First-principles data

Q: What does r²SCAN+U give for Li2WF6 (P42/mnm)?
A: The average on-site plus induced spin moment μs per W is 2 Bohr magnetons.

Task: estimate the r²SCAN+U+rVV10 result for Ra2VCl6 (#14).
Answer: average on-site plus induced spin moment μs per V 3 Bohr magnetons

Task: estimate the r²SCAN+U result for FeSc2VO6 (#1).
Answer: average on-site plus induced spin moment μs per Fe 4 Bohr magnetons and average on-site plus induced spin moment μs per V 1 Bohr magnetons

Q: What does DFT-r2SCAN give for KMgMnBr6 (#163)?
A: The average on-site plus induced spin moment μs per Mn is 3.99 Bohr magnetons.